DFT results

Q: What does WC give for Au5Ca (space group P6/mmm, hexagonal)?
A: The density of states within about 0.2 eV of the Fermi level is 0.314 states/eV per atom.

Task: estimate the LDA result for AlZr2Sn (space group I4/mmm).
Answer: density of states within about 0.2 eV of the Fermi level 0.571 states/eV per atom and mean Fermi velocity 5.720 10⁵ m/s

Q: What does LAK give for SSe2Sn5Te2 (space group R3m, rhombohedral) (constrained to the Ge5SSe2Te2 lattice)?
A: The density of states within about 0.2 eV of the Fermi level is 0.133 states/eV per atom.

Q: What does WC give for Ir5Ru (space group Cmmm, orthorhombic)?
A: The density of states within about 0.2 eV of the Fermi level is 0.874 states/eV per atom.